We ran B3LYP-D4/C-PCM on the fifth intermediate in the aqueous cleavage of the Si-N bond of Si(NH2)3-NHSi(NH2)3 (a cluster model of silicon nitride) by acid hydrolysis with H3O⁺ (3 further explicit waters, etchant at 1 mol/L, associative path; at this point: adduct) and found that its distance between the central Si and the leaving N is 2.000 Å, its new-bond length d(Si–O) is 1.661 Å and its new bond–leaving group bond angle is 93 °. When an O atom (bonded to 2 Si at 1.61 to 1.65 Å with an angle of 138°; 2.4 Å from the defect's centre; 0.3 Å into the amorphous SiO2 from the interface) at an O vacancy with added H (charge 0; spin moment 1 μB; 1.1 Å into the Si from the interface) in a stack of (001)Si/SiO2 structure (model no. 2) is calculated with PBEsol ΔSCF on HSE06 geometries (remark: atoms' shifts narrowly missed their lab check; one small model of the interface; the mean of any spin-split line; the passivant doesn't stay bonded at the defect), the ΔEB(O 1s) referenced to the average line position inside the a-SiO2 layer without the defect is -0.93 eV. We ran rev-vdW-DF2//r2SCAN+rVV10 on the reaction F* + BuSH → SBu* + HF (BuSH = butanethiol) on F-terminated amorphous SiO2 (4.1 F nm⁻²) (slab cell with a surface area of 1.45 nm²) (remark: not checked against measurements; one patch of a glass that a learned potential made; the slab has a lower form) and found that its reaction energy to the adsorbed products, relative to the separated reactants is 0.27 eV, its overall energy change of reaction from isolated reactants to isolated products is 0.55 eV and its product desorption energy is 0.28 eV. When a C atom (in C12H11Mo; bonded to H, 2 C and Mo, and to Mo of the surface; C-C 1.43 to 1.47 Å, C-Mo 2.47 Å, C-surface Mo 2.70 Å) of reacted Mo(C6H6)2 (split into C12H11Mo (on Mo) and H (on Mo)) on clean Mo(110) surface (at a coverage of 0.89/nm²) is calculated with PBEsol ΔSCF on r2SCAN+rVV10 geometries (remark: not checked against measurements; other products may be lower), the core-level C 1s binding-energy shift (relative to C bonded to H, 2 C and Mo in gaseous Mo(C6H6)2, after adding the adsorbate-free surface's work function) is -0.96 eV. We ran r2SCAN+rVV10 on the reaction [C5H6O2]H* + Hf(OtBu)4 → [C5H6O2]Hf(OtBu)3* + tBuOH (Hf(OtBu)4 = tetrakis(tert-butoxo)hafnium) at a full inhibitor layer of acetylacetone (enol) (bound by Hacac → C5H7O2* + ½ H2; 2.5 per nm²) on clean Ru(0001) surface (slab cell with a surface area of 1.57 nm²) (remark: not checked against measurements) and found that its transition-state energy relative to the separated reactants is -0.11 eV, its barrier height measured from the adsorbed state is 1.09 eV, its reaction energy to the adsorbed products, relative to the separated reactants is -0.67 eV and its overall energy change of reaction from isolated reactants to isolated products is 0.32 eV. We ran HSE06+rVV10 on r2SCAN+rVV10 geometries on a single Ga atom on free-standing graphene with a divacancy, 4 rim atoms replaced by N and O in turn (remark: not checked against measurements) and found that its permeation barrier across the sheet, referenced to the landing site is 1.68 eV. We ran ωB97X-D3(BJ) on the reactant complex of the gas-phase protolysis MoOCl4 + H2O2 → MoO(OOH)Cl3 + HCl (singlet) and found that its relative entropy at 298 K and 1 bar (vs. separated reactants) is -149.8 J/(mol K) and its net Hirshfeld charge on the first reactant moiety is -0.07 e. When the reaction Mo(NMe2)4 → Mo(NMe2)3* + NMe2* (with further changes of bonds; Mo(NMe2)4 = tetrakis(dimethylamido)molybdenum) on m-ZrO2(-111) hydroxylated with 4.5 bridging OH nm⁻² (supercell area 1.33 nm², p_gas = 10 Pa) is calculated with transition-state theory on r2SCAN+rVV10 (remark: this method missed its lab check on sticking probabilities; a lower path may exist; includes a rearrangement of the surface; its electronic state is in doubt; other bonds change too; with estimated vibrations), the log10(net TOF / s⁻¹) at 150 °C, without competing reactions is -5.0, the log10(net TOF / s⁻¹) at 250 °C, without competing reactions is -4.4, the log10(net TOF / s⁻¹) at 350 °C, without competing reactions is -4.6 and the log10(net TOF / s⁻¹) at 450 °C, without competing reactions is -4.8. When an In atom (bonded to 6 O; 2.59 Å from the defect) at interstitial H (charge +1; as a hydroxyl; nearest metals Zn at 2.3 Å, In at 2.6 Å, In at 2.7 Å, In at 2.7 Å and Zn at 3.0 Å) in amorphous In-Ga-Zn oxide (In:Ga:Zn = 5:1:3) is calculated with r2SCAN meta-GGA (remark: such values missed their lab check, which had only other elements; a learned potential made the glass), the QCC C_Q for In-115 is 71 MHz and the asymmetry ηQ of the quadrupole coupling tensor is 0.41. We ran r2SCAN-D4//ωB97X-D3(BJ) on the gas-phase oxidative addition Ir(acac)(CO)2 + Si2H6 → Ir(SiH3)2(acac)(CO)2 (acac: acetylacetonate) (remark: the same calculation in ωB97M-V missed its lab check on transition metals' reaction enthalpies) and found that its ΔH of reaction at 298 K is -60.1 kJ mol⁻¹. When one He atom in amorphous HfAl2O5 network (diffusion bottleneck of a single cell, in an Al4Hf2O6 ring, centered 1.55 Å from the closest atom of the guest-free glass, closest contact d(He–O) = 2.06 Å) is calculated with r2SCAN on r2SCAN+rVV10 geometries (remark: not checked against measurements; a learned potential made the glass), the activation energy of permeability (peak of the lowest-barrier path across the glass, gas-phase reference) is 1.21 eV and the migration energy Em (deepest site to the peak of the lowest-barrier path across the glass) is 0.77 eV. We ran ωB97X-D3(BJ) on the reactant adduct in the vapor-phase protolysis step ZrF4 + CH3OH → Zr(CH3O)F3 + HF (singlet state) and found that its relative entropy at 298 K and 1 bar (vs. separated reactants) is -131.3 J/(mol K) and its net Hirshfeld charge on the first reactant moiety is -0.25 e. When adsorbed CH3F on Rh(111) is calculated with detailed balance with unit sticking on r2SCAN+rVV10//rev-vdW-DF2 (remark: the same calculation in rev-vdW-DF2 missed its lab check on binding energies; the slab's lower magnetic state isn't used), the desorption rate constant at 200 °C, log10(k/s⁻¹) is 10.9, the desorption rate constant at 300 °C, log10(k/s⁻¹) is 11.4 and the desorption rate constant at 400 °C, log10(k/s⁻¹) is 11.7. When the reaction TiH(CH3)Cl2(a) → Ti(CH3)Cl2(a) + H(a) on Al-terminated γ-TiAl(110) is calculated with RPBE//rev-vdW-DF2 (remark: this method puts whole depositions too far uphill; may include the slab's own magnetism), the energy change of the surface reaction, each species adsorbed on its own is 0.00 eV. When an O atom (bonded to 2 In and 1 Zn at 1.90 to 2.15 Å) in amorphous InGaZnO_x (In/Ga/Zn molar ratio 2/1/1) (defect-free, melt-quenched sample 2) is calculated with r2SCAN meta-GGA (remark: such values missed their lab check; a learned potential made the glass), the oxygen-17 quadrupolar coupling C_Q is 2.53 MHz and the asymmetry ηQ of the quadrupole coupling tensor is 0.76. We ran one-shot HSE06 on r2SCAN+rVV10 orbitals and geometries on an unsupported 2-cation-layer HfO2 (111) slab cleaved from the centrosymmetric orthorhombic Pbcn phase (indexed with a = 4.9 Å, b = 5.7 Å, c = 5.2 Å, no adsorbates) (remark: not checked against measurements; the k-mesh can miss a band edge) and found that its ionisation energy (mean of both faces) is 7.84 eV, its average electron affinity (EA) of the top and bottom surfaces is 2.37 eV and its calculated E_gap (counting any surface states) is 5.47 eV. We ran BEEF-vdW on rev-vdW-DF2 geometries on an ordered monolayer of the amine C10H6F17N (R-NH2 → RNH2*, R = 1H,1H,2H,2H-perfluorodecyl) on clean monoclinic WO3(001) (molecular coverage 1.84 nm⁻², 1 per periodic cell) (remark: this kind of calculation missed its lab check; such changes were mostly too negative) and found that its work function shift ΔΦ on coating (vacuum-level step, excluding band bending) is -0.50 eV. When GaCl3 adsorbed on bare β-Ga2O3(010) (coverage 0.73 per nm², reacted: split into GaCl2 (on Ga and O) and Cl (on Ga), 1 Ga-Cl bond opened) is calculated with RPBE-D3//r2SCAN+rVV10 (remark: not checked against measurements; counts from the monomer, though the vapour can be largely dimers; the surface is metastable, as it has a lower form; other products may be lower), the reactive adsorption energy relative to the gas-phase molecule (negative = exothermic) is -3.13 eV. We ran B2GP-PLYP-D3(BJ)//ωB97X-D3(BJ) on the formation of the MoCl4⁺/F⁻ ion pair in electron collisions with free MoFCl4 molecules (remark: not checked against measurements) and found that its thermochemical threshold at 0 K is 8.63 eV. When the band of the O-H stretch of hydrogen-bonded OH2 bonded to Al (the 5th highest in wavenumber of 6 such; one mode per cell) on AlN(0001) with a full mixed monolayer on the first-layer Al atoms (75% OH, 25% H2O) (A_cell = 1.0 nm²) is calculated with DFT (PBEsol) (remark: not checked against measurements; the slab has an unscreened polarization field), the infrared band strength per cell for out-of-plane polarisation is 2.4 km/mol. We ran r2SCAN+rVV10 on a single Cu adatom at a close-packed step on Cu(100) with Ta in every other edge site (remark: this method missed its lab check on metal adatoms; the slab's magnetism may be an artefact; the added element's arrangement is assumed) and found that its step-foot adsorption energy, E_ads = E(slab+atom) − E(slab) − E(atom) is -3.996 eV. We ran optB88-vdW//rev-vdW-DF2 on the reaction W(C2H5)F4* → WF4* + C2H5* on W(110) (remark: this method puts whole depositions too far uphill) and found that its energy change of the surface reaction, each species adsorbed on its own is -0.63 eV. We ran r2SCAN+rVV10 on HCHO adsorbed on Si(111), with one H on each top Si atom (coverage 0.87 per nm², intact) (remark: not checked against measurements) and found that its adsorbate binding energy Eb (more negative = stronger binding) is -0.15 eV. We ran r2SCAN+rVV10 on rescaled rev-vdW-DF2 geometries on O in place of one Nb atom 4.1 Å below the Si-terminated NbSi2(10-12) surface (O relaxes off the site) (remark: the same calculation in rev-vdW-DF2 missed its lab check on pure metals) and found that its O_Nb defect formation energy with chemical potentials from gas-phase H2O minus H2 for O and the elemental solid for Nb is 4.36 eV. We ran HSE06 on r2SCAN geometries on a Zn atom (bonded to 4 O; 3.86 Å from the defect) at an O vacancy holding one H (charge +1; as H on metal; the missing O was bonded to 1 In, 1 Ga and 1 Zn; nearest metals Zn at 1.8 Å, Ga at 2.0 Å, In at 2.7 Å, Zn at 3.3 Å and Zn at 3.4 Å) in amorphous InGaZnO_x (In/Ga/Zn molar ratio 5/1/6) (remark: such values missed their lab check; a learned potential made the glass) and found that its ⁶⁷Zn quadrupole coupling C_Q (eQV_zz/h) is 29.3 MHz. When SnS-structured monolayer GeS (at -2% strain along the zigzag axis with the other axis held, in a form with the cell's two metals shifted opposite ways, on the polar form's lattice) is calculated with r2SCAN meta-GGA (remark: not checked against measurements), the E_tot w.r.t. the polar form is 263.10 meV per 4-atom cell. We ran PBEsol on rescaled r2SCAN geometries on S at an interstitial site in RuAl (Pm-3m, No. 221) (1 bar S2 atmosphere, in the absence of compound formation) (remark: not checked against measurements) and found that its log₁₀ ceq (dissolved S atoms per host atom, T = 100 °C) is -31.0, its log₁₀ ceq (dissolved S atoms per host atom, T = 400 °C) is -19.5 and its log₁₀ ceq (dissolved S atoms per host atom, T = 800 °C) is -14.1. When Lu-substituted wurtzite GaN (8.33% cation-site substitution) (film orientation (0001), +2% biaxial strain, Ga44Lu4N48 simulation cell, one quasi-random structure) is calculated with DFT (PBEsol) (remark: not checked against measurements), the lattice parameter a is 3.290 Å and the c-axis length is 5.148 Å. When the isolated neutral Ge–Cs diatomic system (lowest-lying state found, central collision (b = 0), energy in the centre-of-mass frame) is calculated with scalar-relativistic CCSD(T) (remark: not checked against measurements), the minimum interatomic separation R_min in a collision at 1 eV is 2.360 Å, the minimum interatomic separation R_min in a collision at 3 eV is 2.122 Å, the minimum interatomic separation R_min in a collision at 10 eV is 1.812 Å, the minimum interatomic separation R_min in a collision at 30 eV is 1.512 Å, the minimum interatomic separation R_min in a collision at 100 eV is 1.182 Å and the minimum interatomic separation R_min in a collision at 300 eV is 0.913 Å. We ran HSE06 hybrid DFT on N on O's site next to Zn on Ga's site in InGaZnO4 (P2/m) (Ga and Zn ordered in rows, charge +3, spin 1/2, on the O site with 1 Ga and 3 In at a mean 2.15 Å, about C1 symmetry, nucleus: In with 5 O at 2.05 to 2.27 Å and 1 N at 2.28 Å, 2.28 Å from the atom with the most spin) (remark: the isotropic part lacks core polarization) and found that its ¹¹⁵In hyperfine A-tensor eigenvalue with the smallest absolute value is 46.2 MHz, its principal ¹¹⁵In hyperfine coupling constant of intermediate magnitude is 47.6 MHz and its largest-magnitude principal value of the ¹¹⁵In hyperfine tensor is 74.4 MHz. We ran ωB97X-D3(BJ) on gaseous ZnMe(NSi2H6) (name: (disilylamido)(methyl)zinc) and found that its net Hirshfeld charge on the Zn atom is 0.56 e, its Hirshfeld fragment charge of the CH3 ligand is -0.19 e and its Hirshfeld charge on the disilylamido ligand is -0.36 e. When the reaction H(g) → H(surface) on initially bare wurtzite ZnO(10-10), after adsorbing 6.0 H per nm² (1.34 nm² cell) is calculated with HSE06//r2SCAN+rVV10 (remark: not checked against measurements), the average ΔE of reaction over the coverage range from zero to the present coverage is -2.47 eV.